DFT results

An O vacancy with added N (charge -1; 0.9 Å into the amorphous InGaZn4O7 from the interface; nearest its centre are N at 0.0 Å, Al at 1.9 Å and Ga at 1.9 Å) in a stack of amorphous Al2O3 on amorphous InGaZn4O7 was studied in PBEsol on HSE06 geometries (remark: atoms' shifts narrowly missed their lab check; one small model of the interface), where its initial-state O 1s BE shift due to the defect for the atom with the lower of 2 distinct values 3.4 Å from its center equals -0.41 eV, its defect-induced O 1s core-level binding energy shift (initial-state approximation, single atom at 3.4 Å from the defect centre, higher-valued of 2 groups there) equals -0.18 eV and its initial-state contribution to the defect-induced O 1s binding-energy shift of an atom 3.5 Å from the defect's center equals -0.11 eV. Within r2SCAN+rVV10, a P atom (bonded to 3 H, and to Hf of the surface) of intact adsorbed PH3 on HfO$_{2}$(001) (monoclinic, clean surface) (θ = 0.95 nm⁻²) (remark: the surface is metastable, as it has a lower form) is found to have a shortest P-H bond distance of 1.40 Å, a distance from P to its farthest bonded H neighbor of 1.41 Å, a P–Hf bond length to the surface of 2.83 Å and a height z (z = 0 at the top heavy atom of the adsorbate-free surface) of 1.6 Å. A freestanding 1.48-nm-thick (11$\bar{2}$0)-oriented thin film of Pd$_{2}$Al$_{3}$ [#164] (7-layer slab) was studied in r²SCAN (remark: this method missed its lab check on elements' work functions), where its electron work function equals 4.77 eV. The reaction P-O + HBr → P-Br + H-O of one molecule with one P-O bond in BPSG with an atomic ratio B:P:Si = 3:2:14 (modeled as Si$_{28}$B$_{6}$P$_{4}$O$_{75}$) (transition state of attack on P bonded to 4 O at one representative 1.56 Å bond, leaving O bonded to 1 P and 1 Si, 143° bond angle at that O) was studied in r2SCAN+rVV10 (remark: the glass is a bond-switching model), where its net atomic charge on the attacked P (Bader) equals 3.36 e, its net atomic charge of the leaving O from Bader analysis equals -1.45 e, its q$_{Bader}$(Br of the molecule) equals -0.46 e and its q$_{Bader}$(transferred H) equals 0.65 e. The band of the bend of CH bonded to two C and Ru (mixed with the C-C stretch of CH bonded to two C and Ru; the highest in wavenumber of 4 such; one mode per cell) at the reacting site after the step N-H* + Ru(EtCp)(dmpd) → N-Ru(EtCp)* + Hdmpd (dmpd = 2,4-dimethylpentadienyl) on (0001) face of beta-Si$_{3}$N$_{4}$ carrying 6.0 NH$_{2}$ sites and 6.0 NH sites per nm² (computational cell 1.5 nm² in area) was studied in PBEsol (remark: not checked against measurements; the product may have lower forms), where its IR intensity per cell from the dynamic dipole normal to the surface equals 0.0 km/mol. the reaction Sc(Me-amd)3* → Sc(Me-amd)2* + Me-amd* on Al/Sc-terminated Al3Sc(111) precovered with 10.3 Sc per nm² (2.03 nm² cell, Me-amd: N,N'-dimethylacetamidinate) was studied in optB88-vdW//rev-vdW-DF2 (remark: the same calculation in rev-vdW-DF2 missed its lab check on clean surfaces' barriers; the surface itself rearranges; the program warned about an electronic state), where its barrier height from the adsorbed reactant to the transition state equals 0.24 eV, its apparent activation energy relative to the gas-phase reactant equals -7.07 eV and its transition-state destabilization relative to the clean surface, both energies referenced to the gas (positive = less stable) equals -4.47 eV. The reaction Al-O + H2 → Al-H + H-O of one molecule with one Al-O bond in glassy LaAlO$_{3}$ (transition state, 1.78 Å bond chosen as representative, attacked AlO_4 site, leaving O bound to 2 Al and 1 La at 114° and 122° to the reacting bond) was studied in r2SCAN+rVV10 (remark: a learned potential made the glass; other bonds change too), where its net atomic charge on the attacked Al (Bader) equals 2.46 e, its net atomic charge of the leaving O from Bader analysis equals -1.49 e, its atoms-in-molecules (AIM) net charge of the molecule's attacking hydrogen equals -0.30 e and its q$_{Bader}$(transferred H) equals 0.18 e. Within transition-state theory on r2SCAN+rVV10, the etch step (*Si)3Si(CH3) + HF(g) + HF(g) → (*Si)3SiF + CH4(g) + HF(g) (HF replacing CH3, with a second HF as the proton's relay) on Si(111), with one CH3 on each top Si atom (1.15 nm² cell) (remark: this method missed its lab check on barriers; a lower path may exist) is found to have a log10 of the rate constant in s⁻¹ for passage from the adsorbed state through the TS at 25 °C of -20.5, a log10 of the rate constant in s⁻¹ for passage from the adsorbed state through the TS at 250 °C of -7.0 and a log10 of the rate constant in s⁻¹ for passage from the adsorbed state through the TS at 600 °C of 0.2.